compound & space group & system & method & remark & result \\
\hline
TaRhSr4O8 & Cmmm & O-site vacancy, site 4i at 0 0.16 0 & r2SCAN with HSE06 band edges & further charges may be stable & number of singly occupied orbitals in the +2 charge state 0.00; number of singly occupied orbitals in the +1 charge state 1; number of singly occupied orbitals in the 0 charge state 0.00 \\
BaSrSn2Se4 & P2/m & Se vacancy, site 2n at 0.26 0.5 0.26 & HSE06 hybrid DFT & further charges may be stable; By its imaginary polar vibration the perfect crystal would distort at 0 K, and these numbers are for the undistorted form & (2+/0) CTL above the VBM 1.08 eV; (2+/0) CTL below the CBM 0.47 eV \\
Ni6Nb7 & R-3m & (0001) surface, terminated by 3 Ni, with Nb beneath & r2SCAN meta-GGA & - & WF 4.5 eV \\
HgBeSe2 & Pna21 & Be vacancy & r2SCAN with HSE06 band edges & - & number of singly occupied orbitals in the +2 charge state 0.00; number of singly occupied orbitals in the 0 charge state 0.00; number of singly occupied orbitals in the -1 charge state 1; number of singly occupied orbitals in the -2 charge state 0.00 \\
Fr2ZrW3O12 & C2 & Zr vacancy & r2SCAN with HSE06 band edges & - & number of singly occupied orbitals in the -4 charge state 0.00 \\
Ba2Ta6O21Te2 & C2/m & (20-1) surface, terminated by half a plane of O, with 3 O beneath & r2SCAN meta-GGA & - & outward displacement of the outermost O atoms relative to the slab centre -0.22 Å \\
C6H5Br3Se & C2/c & (110) surface, H-terminated, with H2Br2 beneath & r2SCAN+rVV10 & - & surface energy σ 0.1 J m-2 \\
ScSbS3 & P21/m & - & r2SCAN+rVV10 & - & exfoliation energy 16.2 meV/Å²; layer exfoliation energy (ΔE_exf) 41 meV/atom; exfoliation energy E_exf referenced to a more stable stacking sequence 16.4 meV/Å² \\
chalcopyrite MgSnAs2 & I-42d & - & r2SCAN+rVV10 & - & E_f -0.4 eV/atom \\
beta-SrCN2 & - & Li in an interstitial position, in the growth that favours it most & r2SCAN with HSE06 band edges & further charges may be stable & defect formation enthalpy with the Fermi energy at midgap -0.39 eV \\
YZr4N4 & I4/m & - & r2SCAN meta-GGA & - & cell volume per atom 14 A^3/atom \\
ZnTe & - & migration of the Br interstitial, +1 charge state & HSE06 hybrid DFT & The final single points moved r2SCAN's barrier by -0.15 eV, so it depends on the k-points, or on which electronic state a run finds & E_mig for 3D diffusion 0.55 eV \\
L12 Zn3Mn & - & (110) surface, terminated by half a plane of MnZn, with 2 Zn beneath & r2SCAN meta-GGA & - & magnetic moment within the atomic spheres of the uppermost Mn atoms 4.17 Bohr magnetons \\
Sc2AsSe & P6_3/mmc & (10-11) surface, Sc-terminated, with As beneath and, on the other side, Se-terminated, with Sc and As beneath & r2SCAN meta-GGA & - & averaged surface energy E_surf 1.05 J m-2; mean direction-averaged surface stress (tensile positive) 0.7 N/m \\
bixbyite In2O3 & Ia-3 & La on In's site, site 24d at 0.28 0 0.25 & r2SCAN with HSE06 band edges & - & zero-phonon line (ZPL) for electron capture at q = +1 2.09 eV; Franck–Condon shift for electron capture at charge +1 0.74 eV; average vibrational quantum for electron capture by a centre of charge +1 48 meV; lower limit on the Huang–Rhys factor for electron capture by a center of charge +1 15.4; classical electron capture barrier ΔEb (initial charge +1) 0.61 eV; emission peak energy for radiative electron capture in charge state +1 1.35 eV \\
double perovskite OsCuSr2O6 & - & (001) surface, O-terminated, with 2 Sr beneath & r2SCAN meta-GGA & - & WF 2.8 eV \\